Simulation summary

GW (G0W0@PBE) gives anatase TiO2 in I41/amd (at 6 GPa) a computed smallest direct gap of 4.001 eV. In experiments on TiO2 (anatase, I41/amd) at ambient pressure, the smallest direct gap is 3.5 eV.
DFT (r2SCAN) predicts that Ga2MnRu in No. 123 (6 GPa) (remark: doubtful) has a net magnetic moment of 0.78 μB per atom.
DFT (PBEsol) predicts that PbGe2 in No. 156 has a computed band gap of 0.00 eV.
DFT (PBEsol) gives Li2Na3F5 in No. 166 (under uniaxial strain of +4.5% in the [0001] direction) an energy relative to the unstrained cell of 5.865 meV/atom and a uniaxial stress, positive in tension of 4.423 GPa.